Simulation summary

With SevenNet-l3i5 (machine-learned potential), we obtain for MnFe₅Al₄ [P4/mmm, No. 123] an E_form of -0.31 eV per atom.
With PBEsol, we obtain for Rb3RhClF5 [Cm] an E_form of -2.19 eV per atom.